Task: estimate the ωB97X-D3(BJ) result for gaseous Mo(EtCp)2H⁺ (triplet, cation of: bis(ethylcyclopentadienyl)hydridomolybdenum) (remark: a ground state's spin is unsure).
Answer: Hirshfeld partial charge on molybdenum 0.55 e, least positive Hirshfeld charge on one ethylcyclopentadienyl ligand 0.26 e, most positive Hirshfeld charge on one ethylcyclopentadienyl ligand 0.27 e, Hirshfeld partial charge on the terminal hydrogen bound to the central molybdenum -0.07 e, unpaired spin population on molybdenum from Hirshfeld analysis 1.68 and lowest Hirshfeld spin population on one ethylcyclopentadienyl ligand 0.14

Task: estimate the ωB97X-D3(BJ) result for gaseous Mo(iPrCp)H2 (name: dihydrido(isopropylcyclopentadienyl)molybdenum).
Answer: Hirshfeld partial charge on molybdenum 0.40 e, Hirshfeld charge on the isopropylcyclopentadienyl ligand 0.00 e, stockholder (Hirshfeld) charge on each H atom attached solely to the central Mo -0.20 e, unpaired spin population on molybdenum from Hirshfeld analysis 2.67, Hirshfeld spin population on the isopropylcyclopentadienyl ligand 0.25 and spin population (Hirshfeld) of each terminal hydrogen attached to the central molybdenum 0.04

Q: What does ωB97X-D3(BJ) give for gaseous Mo(NtBu)Cl⁺ (triplet, cation of: (tert-butylimido)chloromolybdenum)?
A: The Hirshfeld partial charge on molybdenum is 0.93 e, the Hirshfeld (stockholder) charge of the t-BuN moiety is 0.18 e, the Hirshfeld partial charge on chlorine is -0.11 e, the unpaired spin population on molybdenum from Hirshfeld analysis is 2.05, the Hirshfeld spin population of the tert-butylimido group is -0.16 and the unpaired spin population on chlorine from Hirshfeld analysis is 0.11.

Task: estimate the ωB97X-D3(BJ) result for gaseous MoO⁺ (quartet, cation of: molybdenum monoxide) (remark: a ground state's spin is unsure).
Answer: Hirshfeld partial charge on molybdenum 1.14 e, Hirshfeld partial charge on oxygen -0.14 e, unpaired spin population on molybdenum from Hirshfeld analysis 3.07 and unpaired spin population on oxygen from Hirshfeld analysis -0.07

Q: What does ωB97X-D3(BJ) give for gaseous MoCl(CO)5⁻ (singlet, anion of: pentacarbonylchloromolybdenum)?
A: The Hirshfeld partial charge on molybdenum is 0.17 e, the Hirshfeld partial charge on chlorine is -0.46 e, the least positive net Hirshfeld charge on one coordinated CO is -0.27 e and the most positive Hirshfeld charge on a single CO ligand is -0.11 e.

Q: What does ωB97X-D3(BJ) give for gaseous MoCl4(NCMe)⁻ (quartet, anion of: (acetonitrile)tetrachloromolybdenum)?
A: The Hirshfeld partial charge on molybdenum is 0.43 e, the minimum Hirshfeld charge on a single Cl atom is -0.41 e, the most positive Cl net atomic charge by Hirshfeld partitioning is -0.35 e, the Hirshfeld charge on the acetonitrile ligand is 0.13 e, the unpaired spin population on molybdenum from Hirshfeld analysis is 2.43 and the lowest Hirshfeld spin population among the chlorine atoms is 0.11.

Task: estimate the ωB97X-D3(BJ) result for gaseous MoH(CO)3 (name: tricarbonylhydridomolybdenum).
Answer: Hirshfeld partial charge on molybdenum 0.44 e, Hirshfeld partial charge on hydrogen -0.16 e, least positive net Hirshfeld charge on one coordinated CO -0.10 e, most positive Hirshfeld charge on a single CO ligand -0.09 e, unpaired spin population on molybdenum from Hirshfeld analysis 0.57 and unpaired spin population on hydrogen from Hirshfeld analysis 0.08

Task: estimate the ωB97X-D3(BJ) result for gaseous MoO2Me⁺ (singlet, cation of: methyldioxomolybdenum).
Answer: Hirshfeld partial charge on molybdenum 1.29 e, Hirshfeld (stockholder) charge of each O atom -0.19 e and methyl ligand charge (Hirshfeld) 0.08 e

Task: estimate the ωB97X-D3(BJ) result for gaseous MoCl⁺ (quintet, cation of: molybdenum monochloride).
Answer: Hirshfeld partial charge on molybdenum 1.09 e, Hirshfeld partial charge on chlorine -0.10 e, unpaired spin population on molybdenum from Hirshfeld analysis 3.79 and unpaired spin population on chlorine from Hirshfeld analysis 0.21

Task: estimate the ωB97X-D3(BJ) result for gaseous MoF2(OH)⁻ (triplet, anion of: difluoro(hydroxo)molybdenum) (remark: a ground state's spin is unsure).
Answer: Hirshfeld partial charge on molybdenum 0.08 e, Hirshfeld (stockholder) charge of each F atom -0.37 e, Hirshfeld charge on the hydroxyl group -0.34 e, unpaired spin population on molybdenum from Hirshfeld analysis 1.84, Hirshfeld spin on each F 0.06 and OH ligand Hirshfeld spin population 0.04

Task: estimate the ωB97X-D3(BJ) result for gaseous Mo(PF3)5⁺ (doublet, cation of: pentakis(trifluorophosphine)molybdenum).
Answer: Hirshfeld partial charge on molybdenum 0.14 e, least positive Hirshfeld charge on one trifluorophosphine ligand 0.14 e, most positive Hirshfeld charge on one trifluorophosphine ligand 0.20 e, unpaired spin population on molybdenum from Hirshfeld analysis 0.75, lowest Hirshfeld spin population on one trifluorophosphine ligand 0.02 and highest Hirshfeld spin population on one trifluorophosphine ligand 0.10

Q: What does ωB97X-D3(BJ) give for gaseous MoO(OMe)2 (name: dimethoxooxomolybdenum) (remark: a ground state's spin is unsure)?
A: The Hirshfeld partial charge on molybdenum is 0.65 e, the Hirshfeld partial charge on the terminal oxygen bound to the central molybdenum is -0.37 e and the Hirshfeld q(OMe) per ligand is -0.14 e.

Q: What does ωB97X-D3(BJ) give for gaseous MoCpH(CO)2⁻ (doublet, anion of: dicarbonyl(cyclopentadienyl)hydridomolybdenum)?
A: The Hirshfeld partial charge on molybdenum is 0.23 e, the Hirshfeld charge of the cyclopentadienyl ligand is -0.37 e, the Hirshfeld partial charge on the terminal hydrogen bound to the central molybdenum is -0.20 e, the least positive net Hirshfeld charge on one coordinated CO is -0.34 e, the most positive Hirshfeld charge on a single CO ligand is -0.33 e and the unpaired spin population on molybdenum from Hirshfeld analysis is 0.70.

Task: estimate the ωB97X-D3(BJ) result for gaseous MoF5(NHtBu) (name: (tert-butylamido)pentafluoromolybdenum).
Answer: Hirshfeld partial charge on molybdenum 1.04 e, minimum Hirshfeld charge on a single F atom -0.24 e, most positive F net atomic charge by Hirshfeld partitioning -0.18 e and Hirshfeld charge on the tert-butylamido ligand 0.08 e

Q: What does ωB97X-D3(BJ) give for gaseous MoOF (name: fluorooxomolybdenum)?
A: The Hirshfeld partial charge on molybdenum is 0.67 e, the Hirshfeld partial charge on oxygen is -0.36 e, the Hirshfeld partial charge on fluorine is -0.31 e, the unpaired spin population on molybdenum from Hirshfeld analysis is 2.95, the unpaired spin population on oxygen from Hirshfeld analysis is 0.00 and the unpaired spin population on fluorine from Hirshfeld analysis is 0.05.

Task: estimate the ωB97X-D3(BJ) result for gaseous MoO2ClBr⁻ (doublet, anion of: bromochlorodioxomolybdenum).
Answer: Hirshfeld partial charge on molybdenum 0.62 e, Hirshfeld (stockholder) charge of each O atom -0.45 e, Hirshfeld partial charge on chlorine -0.36 e, Hirshfeld partial charge on bromine -0.36 e, unpaired spin population on molybdenum from Hirshfeld analysis 0.79 and Hirshfeld spin on each O 0.03